{"compound": "Ba3WS6", "space_group": "Fm-3m", "method": "PET-MAD-S 1.6 (machine-learned potential)", "V/N [A^3/atom]": 28.9}